Relaxed structures from a DFT study of these cases:
- H2 adsorbed on AlN(0001), with NH2 on three in four of the top Al atoms and NH3 on the rest, carrying the product of Ru(chd)(CO)3 → Ru(chd)(CO)2* + CO
- the reaction Ru(chd)(CO)2* + H2 → RuH(CO)2(chd·H)* on AlN(0001), with NH2 on three in four of the top Al atoms and NH3 on the rest, carrying the product of Ru(chd)(CO)3 → Ru(chd)(CO)2* + CO
- the reaction Ru(chd)(CO)2* + H2 → Ru(chd)(CO)2(H2) (which leaves the surface) on AlN(0001), with NH2 on three in four of the top Al atoms and NH3 on the rest, carrying the product of Ru(chd)(CO)3 → Ru(chd)(CO)2* + CO
- the reaction Ru(chd)(CO)2* + H2 → Ru(chd)(CO)(H2)* + CO (with further changes of bonds) on AlN(0001), with NH2 on three in four of the top Al atoms and NH3 on the rest, carrying the product of Ru(chd)(CO)3 → Ru(chd)(CO)2* + CO

They can include metastable forms and reference structures, such as a clean host or a free molecule. Learned potentials proposed many of the starting structures, and made any amorphous part.

A slab (Al48C8H44N60O2Ru), relaxed in r2SCAN+rVV10 with the first 57 atoms held:
163
Lattice="10.7517 0 0 -5.3759 9.3113 0 0 0 32.5" pbc="T T F"
H 1.787 0.009 6
H -0.886 1.552 6
H 1.786 3.095 6
H 7.163 3.113 6
H 4.49 4.656 6
H 1.787 6.216 6
H 7.163 6.199 6
H -0.885 7.759 6
H 1.787 9.303 6
N 7.169 0.002 7.022
N 4.48 1.552 7.023
N 9.854 1.552 7.022
N 1.793 3.106 7.022
N 7.169 3.103 7.022
N -0.896 4.656 7.023
N 4.478 4.656 7.022
N -3.583 6.209 7.023
N 1.793 6.206 7.022
N -0.897 7.76 7.023
N 4.48 7.759 7.023
N -3.583 9.31 7.023
Al 3.621 0.063 7.587
Al 0.896 1.552 7.617
Al 6.199 1.552 7.587
Al 3.62 3.04 7.587
Al -1.755 3.167 7.587
Al 0.823 4.656 7.587
Al 6.272 4.656 7.617
Al -1.755 6.144 7.587
Al 3.62 6.271 7.587
Al 0.896 7.76 7.617
Al 6.199 7.759 7.587
Al 3.621 9.248 7.587
N 3.584 0 9.482
N 8.96 0 9.482
N 0.896 1.552 9.482
N 6.272 1.552 9.482
N -1.792 3.104 9.482
N 3.584 3.104 9.482
N 0.896 4.656 9.482
N 6.272 4.656 9.482
N -1.792 6.208 9.482
N 3.584 6.208 9.482
N -4.48 7.759 9.482
N 0.896 7.759 9.482
Al 1.792 0 10.07
Al 7.168 0 10.07
Al -0.896 1.552 10.07
Al 4.48 1.552 10.07
Al 1.792 3.104 10.07
Al 7.168 3.104 10.07
Al -0.896 4.656 10.07
Al 4.48 4.656 10.07
Al -3.584 6.208 10.07
Al 1.792 6.208 10.07
Al -0.896 7.759 10.07
Al 4.48 7.759 10.07
N -0.892 1.552 11.949
N 1.79 3.099 11.947
N 4.488 4.655 11.946
N 1.79 6.213 11.945
N 7.167 6.204 11.95
N 1.789 9.309 11.95
N 1.787 0.002 11.951
N 4.479 1.552 11.953
N 7.166 3.109 11.955
N -0.897 4.658 11.959
N -0.892 7.756 11.952
N 4.481 7.761 11.96
Al 8.955 0.008 12.565
Al 0.894 1.552 12.583
Al 6.274 1.552 12.563
Al -1.791 3.099 12.566
Al 3.583 3.109 12.557
Al 0.904 4.657 12.555
Al 6.273 4.66 12.586
Al -1.798 6.211 12.572
Al 3.581 6.199 12.554
Al -4.472 7.755 12.565
Al 0.897 7.76 12.582
Al -1.795 9.307 12.557
N 8.951 0.005 14.448
N 6.268 1.555 14.445
N -1.784 3.1 14.448
N 3.585 3.112 14.435
N 0.91 4.659 14.429
N 3.582 6.194 14.429
N -1.796 9.307 14.43
N 0.892 1.554 14.463
N 6.276 4.665 14.47
N -1.802 6.21 14.462
N -4.472 7.748 14.453
N 0.898 7.761 14.461
Al 4.47 1.551 14.979
Al -0.882 4.656 14.978
Al 4.477 7.753 14.955
Al 1.794 0.001 15.074
Al 7.157 0.005 15.088
Al 9.857 1.545 15.098
Al 1.795 3.103 15.064
Al 7.171 3.106 15.058
Al 4.485 4.656 15.076
Al 1.797 6.212 15.064
Al 7.161 6.212 15.116
Al -0.895 7.765 15.075
N 1.851 0.048 16.919
N 7.027 0.066 16.931
N 9.883 1.465 16.937
N 4.389 1.562 16.915
N 1.732 3.145 16.923
N 7.296 3.184 16.889
N 4.541 4.58 16.935
N -0.703 4.681 16.905
N 1.887 6.303 16.922
N -0.859 7.719 16.934
N 4.399 7.721 16.866
N -3.448 6.13 17.045
H 0.179 4.171 17.146
H 7.441 5.106 17.12
H 3.504 7.255 17.135
H 3.502 1.095 17.193
H 4.407 2.539 17.244
H -0.649 5.66 17.224
H -2.517 6.511 17.225
H -0.042 8.255 17.23
H 4.436 8.676 17.228
H 0.982 0.439 17.277
H 5.18 1.035 17.294
H 1.702 2.222 17.342
H 8.07 2.662 17.282
H 5.427 4.859 17.344
H 1.099 6.783 17.339
H 5.166 7.219 17.325
H 7.178 0.965 17.367
H 2.543 3.576 17.353
H -1.48 4.229 17.378
H 3.85 5.115 17.446
H 1.915 5.415 17.408
H -1.623 8.192 17.405
H -3.457 8.47 17.403
H 9.124 1.097 17.489
H -0.291 2.04 17.533
H 6.525 3.179 17.54
H 2.014 8.657 17.539
H 8.194 4.115 18.887
H -1.63 6.394 19.193
Ru 6.543 6.277 19.257
C 5.92 8.022 19.383
O -5.148 9.104 19.67
C 8.015 4.644 19.815
C -2.22 5.952 19.999
H 7.49 2.774 20.824
C 5.655 6.023 20.825
C 7.774 3.809 20.989
H -0.698 6.072 21.425
C -1.756 6.369 21.367
H -1.773 7.457 21.471
O 4.981 5.824 21.743
C 7.894 4.274 22.24
C -2.515 5.707 22.52
H -3.435 6.265 22.729
H 7.693 3.623 23.083
H -1.92 5.782 23.434

A slab (Al48C8H46N60O2Ru), relaxed in r2SCAN+rVV10 with the first 57 atoms held:
165
Lattice="10.7517 0 0 -5.3759 9.3113 0 0 0 32.5" pbc="T T F"
H 1.787 0.009 6
H -0.886 1.552 6
H 1.786 3.095 6
H 7.163 3.113 6
H 4.49 4.656 6
H 1.787 6.216 6
H 7.163 6.199 6
H -0.885 7.759 6
H 1.787 9.303 6
N 7.169 0.002 7.022
N 4.48 1.552 7.023
N 9.854 1.552 7.022
N 1.793 3.106 7.022
N 7.169 3.103 7.022
N -0.896 4.656 7.023
N 4.478 4.656 7.022
N -3.583 6.209 7.023
N 1.793 6.206 7.022
N -0.897 7.76 7.023
N 4.48 7.759 7.023
N -3.583 9.31 7.023
Al 3.621 0.063 7.587
Al 0.896 1.552 7.617
Al 6.199 1.552 7.587
Al 3.62 3.04 7.587
Al -1.755 3.167 7.587
Al 0.823 4.656 7.587
Al 6.272 4.656 7.617
Al -1.755 6.144 7.587
Al 3.62 6.271 7.587
Al 0.896 7.76 7.617
Al 6.199 7.759 7.587
Al 3.621 9.248 7.587
N 3.584 0 9.482
N 8.96 0 9.482
N 0.896 1.552 9.482
N 6.272 1.552 9.482
N -1.792 3.104 9.482
N 3.584 3.104 9.482
N 0.896 4.656 9.482
N 6.272 4.656 9.482
N -1.792 6.208 9.482
N 3.584 6.208 9.482
N -4.48 7.759 9.482
N 0.896 7.759 9.482
Al 1.792 0 10.07
Al 7.168 0 10.07
Al -0.896 1.552 10.07
Al 4.48 1.552 10.07
Al 1.792 3.104 10.07
Al 7.168 3.104 10.07
Al -0.896 4.656 10.07
Al 4.48 4.656 10.07
Al -3.584 6.208 10.07
Al 1.792 6.208 10.07
Al -0.896 7.759 10.07
Al 4.48 7.759 10.07
N 1.78 3.098 11.941
N 4.485 4.651 11.949
N 1.792 6.217 11.943
N 7.164 6.208 11.948
N -0.89 7.756 11.95
N 1.788 0.004 11.951
N 7.166 0.004 11.956
N 4.486 1.547 11.955
N 9.857 1.548 11.953
N 7.167 3.111 11.952
N -0.898 4.653 11.961
N 4.484 7.762 11.96
Al 3.571 3.098 12.541
Al 8.955 0.003 12.575
Al 0.891 1.551 12.587
Al 6.281 1.561 12.578
Al 8.956 3.093 12.57
Al 0.906 4.661 12.554
Al 6.276 4.659 12.579
Al -1.798 6.212 12.559
Al 3.583 6.204 12.552
Al -4.472 7.76 12.571
Al 0.9 7.764 12.582
Al -1.795 9.304 12.555
N 3.553 3.083 14.404
N 0.911 4.675 14.43
N -1.803 6.208 14.442
N 3.591 6.197 14.425
N -1.795 9.3 14.431
N 0.889 1.548 14.467
N 6.282 1.583 14.473
N 8.958 3.09 14.456
N 6.276 4.671 14.46
N -4.465 7.757 14.464
N 0.903 7.77 14.459
N 3.578 9.301 14.463
Al -0.889 4.651 14.942
Al 4.47 1.55 14.965
Al 4.466 4.622 15.016
Al 4.488 7.744 14.976
Al 1.805 0.011 15.089
Al 7.161 0.013 15.102
Al 9.856 1.535 15.107
Al 1.776 3.109 15.071
Al 7.176 3.145 15.116
Al 1.81 6.225 15.077
Al 7.169 6.201 15.093
Al -0.891 7.76 15.057
N 4.503 4.391 16.807
N -0.78 4.688 16.842
N 7.033 0.117 16.944
N 1.853 0.179 16.934
N 9.881 1.379 16.947
N 4.414 1.528 16.892
N 1.598 3.177 16.91
N 1.971 6.382 16.914
N -0.742 7.688 16.898
N 4.459 7.707 16.918
N 7.289 3.316 16.998
N -3.429 6.362 17.008
H -0.004 4.052 17.11
H -0.534 5.652 17.107
H -2.427 6.511 17.118
H 3.48 7.433 17.147
H 3.494 1.153 17.172
H 4.507 2.518 17.176
H -3.8 7.286 17.217
H 0.083 8.226 17.164
H 0.969 0.509 17.316
H 5.169 0.947 17.265
H 4.66 8.645 17.283
H 7.155 1.003 17.413
H 9.06 1.062 17.442
H 8.033 2.733 17.372
H 1.857 4.006 17.423
H 3.679 4.24 17.367
H -1.612 4.456 17.393
H 5.207 4.798 17.416
H 2.597 5.78 17.43
H 5.046 7.017 17.381
H -0.366 2.045 17.515
H 1.841 2.361 17.455
H 6.429 3.041 17.459
H 1.176 6.596 17.501
H -1.459 8.007 17.532
H 1.995 8.698 17.554
H -3.095 8.889 17.62
H -1.027 6.198 18.819
Ru 7.116 5.065 18.855
C 5.372 5.519 19.342
C -1.624 5.718 19.586
H -2.901 7.456 19.639
H 3.423 8.571 19.84
O 4.414 5.903 19.886
H 3.172 9.272 19.871
C 7.087 3.659 20.019
H 0.041 4.402 20.137
C -2.728 6.482 20.112
C -0.865 4.875 20.512
O 7.058 2.653 20.594
C -2.918 6.549 21.608
C -1.232 4.677 21.785
H 6.803 6.803 21.865
H -2.296 7.383 21.962
H 7.461 4.539 22.322
C -2.483 5.28 22.349
H -0.645 4.027 22.426
H -2.346 5.512 23.409

A slab (Al48C8H46N60O2Ru), relaxed in r2SCAN+rVV10 with the first 57 atoms held:
165
Lattice="10.7517 0 0 -5.3759 9.3113 0 0 0 32.5" pbc="T T F"
H 1.787 0.009 6
H -0.886 1.552 6
H 1.786 3.095 6
H 7.163 3.113 6
H 4.49 4.656 6
H 1.787 6.216 6
H 7.163 6.199 6
H -0.885 7.759 6
H 1.787 9.303 6
N 7.169 0.002 7.022
N 4.48 1.552 7.023
N 9.854 1.552 7.022
N 1.793 3.106 7.022
N 7.169 3.103 7.022
N -0.896 4.656 7.023
N 4.478 4.656 7.022
N -3.583 6.209 7.023
N 1.793 6.206 7.022
N -0.897 7.76 7.023
N 4.48 7.759 7.023
N -3.583 9.31 7.023
Al 3.621 0.063 7.587
Al 0.896 1.552 7.617
Al 6.199 1.552 7.587
Al 3.62 3.04 7.587
Al -1.755 3.167 7.587
Al 0.823 4.656 7.587
Al 6.272 4.656 7.617
Al -1.755 6.144 7.587
Al 3.62 6.271 7.587
Al 0.896 7.76 7.617
Al 6.199 7.759 7.587
Al 3.621 9.248 7.587
N 3.584 0 9.482
N 8.96 0 9.482
N 0.896 1.552 9.482
N 6.272 1.552 9.482
N -1.792 3.104 9.482
N 3.584 3.104 9.482
N 0.896 4.656 9.482
N 6.272 4.656 9.482
N -1.792 6.208 9.482
N 3.584 6.208 9.482
N -4.48 7.759 9.482
N 0.896 7.759 9.482
Al 1.792 0 10.07
Al 7.168 0 10.07
Al -0.896 1.552 10.07
Al 4.48 1.552 10.07
Al 1.792 3.104 10.07
Al 7.168 3.104 10.07
Al -0.896 4.656 10.07
Al 4.48 4.656 10.07
Al -3.584 6.208 10.07
Al 1.792 6.208 10.07
Al -0.896 7.759 10.07
Al 4.48 7.759 10.07
N 1.781 3.098 11.942
N 4.485 4.651 11.949
N 1.792 6.217 11.943
N 7.164 6.208 11.948
N -0.89 7.756 11.95
N 1.788 0.004 11.951
N 7.166 0.004 11.956
N 4.487 1.547 11.955
N 9.857 1.548 11.953
N 7.167 3.111 11.952
N -0.898 4.653 11.961
N 4.484 7.762 11.959
Al 3.571 3.098 12.542
Al 8.955 0.003 12.575
Al 0.891 1.551 12.586
Al 6.281 1.561 12.579
Al 8.956 3.093 12.57
Al 0.906 4.662 12.554
Al 6.276 4.659 12.579
Al -1.798 6.212 12.559
Al 3.583 6.204 12.552
Al -4.472 7.761 12.57
Al 0.9 7.764 12.582
Al -1.795 9.305 12.555
N 3.553 3.083 14.405
N 0.911 4.676 14.43
N -1.804 6.208 14.441
N 3.591 6.197 14.425
N -1.795 9.3 14.43
N 0.889 1.549 14.465
N 6.282 1.583 14.475
N 8.958 3.091 14.456
N 6.276 4.671 14.46
N -4.466 7.758 14.463
N 0.903 7.77 14.459
N 3.578 9.301 14.462
Al -0.889 4.652 14.942
Al 4.47 1.55 14.967
Al 4.466 4.622 15.016
Al 4.488 7.744 14.975
Al 1.805 0.011 15.088
Al 7.161 0.013 15.103
Al 9.857 1.535 15.105
Al 1.775 3.11 15.072
Al 7.177 3.145 15.117
Al 1.81 6.226 15.077
Al 7.168 6.202 15.092
Al -0.891 7.76 15.055
N 4.501 4.389 16.807
N -0.785 4.691 16.842
N 7.038 0.118 16.945
N 1.853 0.181 16.933
N 9.881 1.376 16.946
N 4.413 1.528 16.894
N 1.596 3.179 16.91
N 1.969 6.382 16.914
N -0.744 7.689 16.894
N 4.459 7.711 16.918
N 7.29 3.322 16.998
N -3.434 6.37 17.005
H -0.01 4.055 17.114
H -0.539 5.655 17.106
H -2.432 6.516 17.116
H 3.481 7.438 17.147
H 3.492 1.155 17.174
H 4.507 2.518 17.177
H -3.801 7.298 17.207
H 0.081 8.225 17.163
H 0.97 0.512 17.316
H 5.165 0.946 17.271
H 4.659 8.652 17.276
H 7.142 1.002 17.419
H 9.049 1.074 17.43
H 8.026 2.738 17.384
H 1.851 4.012 17.42
H 3.674 4.241 17.362
H -1.62 4.458 17.387
H 5.201 4.804 17.415
H 2.599 5.785 17.432
H 5.047 7.025 17.385
H -0.37 2.049 17.512
H 1.841 2.366 17.458
H 6.425 3.065 17.463
H 1.175 6.595 17.501
H -1.46 8.011 17.528
H 1.983 8.694 17.56
H -3.091 8.895 17.62
H -1.039 6.216 18.806
Ru 7.104 5.089 18.86
C 5.355 5.535 19.334
C -1.633 5.745 19.581
H -2.912 7.483 19.622
O 4.387 5.909 19.865
H -0.331 8.457 19.905
C 7.069 3.689 20.033
H -0.052 9.145 19.967
H 0.036 4.438 20.14
C -2.736 6.514 20.103
C -0.869 4.913 20.513
O 7.033 2.686 20.611
C -2.921 6.594 21.6
C -1.234 4.726 21.789
H -3.951 6.852 21.857
H -2.297 7.431 21.945
H 7.459 4.589 22.326
C -2.485 5.331 22.349
H -0.643 4.085 22.435
H -2.349 5.57 23.408

A slab (Al48C8H44N60O2Ru), relaxed in r2SCAN+rVV10 with the first 57 atoms held:
163
Lattice="10.7517 0 0 -5.3759 9.3113 0 0 0 32.5" pbc="T T F"
H 1.787 0.009 6
H -0.886 1.552 6
H 1.786 3.095 6
H 7.163 3.113 6
H 4.49 4.656 6
H 1.787 6.216 6
H 7.163 6.199 6
H -0.885 7.759 6
H 1.787 9.303 6
N 7.169 0.002 7.022
N 4.48 1.552 7.023
N 9.854 1.552 7.022
N 1.793 3.106 7.022
N 7.169 3.103 7.022
N -0.896 4.656 7.023
N 4.478 4.656 7.022
N -3.583 6.209 7.023
N 1.793 6.206 7.022
N -0.897 7.76 7.023
N 4.48 7.759 7.023
N -3.583 9.31 7.023
Al 3.621 0.063 7.587
Al 0.896 1.552 7.617
Al 6.199 1.552 7.587
Al 3.62 3.04 7.587
Al -1.755 3.167 7.587
Al 0.823 4.656 7.587
Al 6.272 4.656 7.617
Al -1.755 6.144 7.587
Al 3.62 6.271 7.587
Al 0.896 7.76 7.617
Al 6.199 7.759 7.587
Al 3.621 9.248 7.587
N 3.584 0 9.482
N 8.96 0 9.482
N 0.896 1.552 9.482
N 6.272 1.552 9.482
N -1.792 3.104 9.482
N 3.584 3.104 9.482
N 0.896 4.656 9.482
N 6.272 4.656 9.482
N -1.792 6.208 9.482
N 3.584 6.208 9.482
N -4.48 7.759 9.482
N 0.896 7.759 9.482
Al 1.792 0 10.07
Al 7.168 0 10.07
Al -0.896 1.552 10.07
Al 4.48 1.552 10.07
Al 1.792 3.104 10.07
Al 7.168 3.104 10.07
Al -0.896 4.656 10.07
Al 4.48 4.656 10.07
Al -3.584 6.208 10.07
Al 1.792 6.208 10.07
Al -0.896 7.759 10.07
Al 4.48 7.759 10.07
N 1.781 3.098 11.941
N 4.486 4.652 11.948
N 1.792 6.217 11.943
N 7.164 6.208 11.948
N -0.89 7.756 11.95
N 1.788 0.004 11.951
N 7.166 0.004 11.956
N 4.487 1.547 11.954
N 9.857 1.548 11.954
N 7.167 3.111 11.952
N -0.898 4.653 11.961
N 4.484 7.762 11.959
Al 3.571 3.098 12.54
Al 8.956 0.002 12.576
Al 0.892 1.551 12.587
Al 6.282 1.561 12.579
Al 8.956 3.093 12.57
Al 0.906 4.661 12.555
Al 6.277 4.659 12.579
Al -1.798 6.212 12.56
Al 3.582 6.204 12.551
Al -4.472 7.76 12.571
Al 0.9 7.764 12.582
Al -1.795 9.304 12.555
N 3.554 3.083 14.403
N 0.911 4.675 14.43
N -1.803 6.207 14.443
N 3.59 6.198 14.424
N -1.795 9.301 14.43
N 0.889 1.548 14.466
N 6.282 1.582 14.474
N 8.959 3.09 14.457
N 6.276 4.67 14.46
N -4.465 7.757 14.464
N 0.903 7.771 14.459
N 3.579 9.3 14.463
Al -0.889 4.651 14.945
Al 4.47 1.55 14.966
Al 4.465 4.622 15.014
Al 4.489 7.743 14.977
Al 1.806 0.01 15.089
Al 7.161 0.013 15.104
Al 9.857 1.534 15.107
Al 1.777 3.11 15.07
Al 7.176 3.144 15.116
Al 1.81 6.226 15.075
Al 7.169 6.2 15.095
Al -0.892 7.76 15.057
N 4.512 4.398 16.804
N -0.774 4.689 16.844
N 7.037 0.116 16.947
N 1.856 0.178 16.934
N 9.886 1.376 16.947
N 4.414 1.536 16.892
N 1.601 3.175 16.909
N 1.968 6.385 16.912
N -0.743 7.693 16.897
N 4.459 7.705 16.92
N 7.295 3.312 16.998
N -3.431 6.357 17.009
H 0.007 4.056 17.109
H -0.527 5.654 17.106
H -2.43 6.507 17.121
H 3.479 7.432 17.146
H 3.496 1.158 17.175
H 4.501 2.529 17.17
H -3.804 7.279 17.223
H 0.078 8.237 17.164
H 0.972 0.504 17.319
H 5.171 0.961 17.271
H 4.661 8.643 17.282
H 7.158 0.997 17.423
H 9.059 1.072 17.439
H 1.841 2.353 17.447
H 8.046 2.735 17.365
H 1.878 3.997 17.424
H 3.703 4.28 17.392
H -1.6 4.459 17.404
H 5.244 4.789 17.39
H 2.586 5.783 17.437
H 5.043 7.013 17.384
H -0.361 2.047 17.512
H 6.442 3.028 17.467
H 1.168 6.602 17.492
H -1.462 8.002 17.532
H 1.988 8.687 17.552
H -3.089 8.885 17.615
H -1.027 6.213 18.814
Ru 7.124 5.057 18.858
C 5.37 5.484 19.336
C -1.619 5.726 19.58
H -2.912 7.453 19.634
O 4.399 5.848 19.866
C 7.109 3.652 20.024
H 0.061 4.43 20.131
C -2.729 6.482 20.109
C -0.849 4.895 20.507
O 7.09 2.646 20.599
C -2.914 6.551 21.605
C -1.21 4.696 21.782
H 6.804 6.796 21.864
H -2.3 7.392 21.956
H 7.485 4.539 22.323
C -2.466 5.288 22.348
H -0.613 4.057 22.423
H -2.329 5.523 23.407

A slab (Al48C8H44N60O2Ru), relaxed in r2SCAN+rVV10 with the first 57 atoms held:
163
Lattice="10.7517 0 0 -5.3759 9.3113 0 0 0 32.5" pbc="T T F"
H 1.787 0.009 6
H -0.886 1.552 6
H 1.786 3.095 6
H 7.163 3.113 6
H 4.49 4.656 6
H 1.787 6.216 6
H 7.163 6.199 6
H -0.885 7.759 6
H 1.787 9.303 6
N 7.169 0.002 7.022
N 4.48 1.552 7.023
N 9.854 1.552 7.022
N 1.793 3.106 7.022
N 7.169 3.103 7.022
N -0.896 4.656 7.023
N 4.478 4.656 7.022
N -3.583 6.209 7.023
N 1.793 6.206 7.022
N -0.897 7.76 7.023
N 4.48 7.759 7.023
N -3.583 9.31 7.023
Al 3.621 0.063 7.587
Al 0.896 1.552 7.617
Al 6.199 1.552 7.587
Al 3.62 3.04 7.587
Al -1.755 3.167 7.587
Al 0.823 4.656 7.587
Al 6.272 4.656 7.617
Al -1.755 6.144 7.587
Al 3.62 6.271 7.587
Al 0.896 7.76 7.617
Al 6.199 7.759 7.587
Al 3.621 9.248 7.587
N 3.584 0 9.482
N 8.96 0 9.482
N 0.896 1.552 9.482
N 6.272 1.552 9.482
N -1.792 3.104 9.482
N 3.584 3.104 9.482
N 0.896 4.656 9.482
N 6.272 4.656 9.482
N -1.792 6.208 9.482
N 3.584 6.208 9.482
N -4.48 7.759 9.482
N 0.896 7.759 9.482
Al 1.792 0 10.07
Al 7.168 0 10.07
Al -0.896 1.552 10.07
Al 4.48 1.552 10.07
Al 1.792 3.104 10.07
Al 7.168 3.104 10.07
Al -0.896 4.656 10.07
Al 4.48 4.656 10.07
Al -3.584 6.208 10.07
Al 1.792 6.208 10.07
Al -0.896 7.759 10.07
Al 4.48 7.759 10.07
N 1.79 0.006 11.948
N 7.162 -0.001 11.95
N -0.891 1.551 11.949
N 1.788 3.101 11.95
N 1.793 6.213 11.947
N 7.164 6.203 11.946
N -0.891 7.757 11.949
N 4.48 1.552 11.957
N 7.167 3.109 11.952
N -0.895 4.656 11.961
N 4.486 4.65 11.95
N 4.48 7.76 11.959
Al 8.951 0.007 12.561
Al 0.895 1.553 12.586
Al 6.276 1.556 12.57
Al 3.577 3.104 12.564
Al 8.959 3.096 12.564
Al 0.906 4.66 12.562
Al 6.273 4.657 12.585
Al -1.799 6.213 12.559
Al 3.583 6.198 12.558
Al -4.471 7.761 12.554
Al 0.898 7.76 12.582
Al -1.793 9.306 12.558
N 8.946 0.002 14.44
N -1.786 3.094 14.446
N 3.568 3.097 14.446
N 0.909 4.671 14.443
N -1.81 6.212 14.442
N 3.594 6.192 14.436
N -4.468 7.763 14.436
N -1.791 9.301 14.434
N 0.895 1.552 14.467
N 6.273 1.565 14.454
N 6.275 4.664 14.468
N 0.898 7.758 14.46
Al 4.482 7.759 14.939
Al 4.474 1.547 14.983
Al -0.894 4.658 14.952
Al 1.799 0.005 15.075
Al 7.156 0.004 15.093
Al 9.854 1.539 15.093
Al 1.777 3.109 15.085
Al 7.179 3.111 15.091
Al 4.482 4.634 15.074
Al 1.811 6.223 15.084
Al 7.153 6.219 15.077
Al -0.892 7.755 15.066
N 1.876 0.052 16.936
N 7.015 0.084 16.932
N 9.897 1.4 16.934
N 4.426 1.459 16.914
N 1.618 3.146 16.931
N 7.289 3.241 16.929
N 4.538 4.46 16.901
N -0.826 4.705 16.873
N 1.971 6.353 16.92
N -0.846 7.643 16.928
N 4.521 7.798 16.851
N -3.518 6.174 17.002
H 7.33 5.143 17.096
H 5.218 0.875 17.22
H 3.53 1.014 17.198
H -0.018 4.139 17.171
H -0.73 5.693 17.171
H -2.572 6.511 17.193
H 3.626 7.43 17.199
H 0.009 8.101 17.24
H 4.631 8.78 17.15
H 1.031 0.496 17.291
H 4.521 2.398 17.307
H -1.677 4.316 17.282
H 5.283 7.25 17.254
H 7.17 0.972 17.388
H -0.281 2.055 17.45
H 1.88 3.984 17.43
H 3.719 4.161 17.409
H 2.653 5.765 17.379
H -1.576 8.157 17.409
H -3.495 8.451 17.381
H 9.075 1.171 17.471
H 1.886 2.346 17.489
H 7.965 2.73 17.477
H 6.436 3.358 17.463
H 5.064 5.076 17.512
H 1.188 6.491 17.542
H 1.991 8.648 17.514
H -1.384 6.001 19.211
H -1.008 3.54 19.283
Ru 6.619 5.939 19.299
C 5.2 7.091 19.617
C -2.039 5.398 19.838
C -1.67 3.993 20.016
C 5.547 4.704 20.028
O 4.437 7.898 19.956
O 4.807 3.864 20.345
C -2.739 6.051 20.901
H -2.597 7.13 20.998
H 8.98 2.219 21.143
C 8.673 3.256 21.059
H 6.733 3.537 21.897
C 7.769 3.821 22.113
C -2.872 5.344 22.226
H -1.962 5.588 22.793
H 7.042 5.745 22.801
H 7.994 3.369 23.083
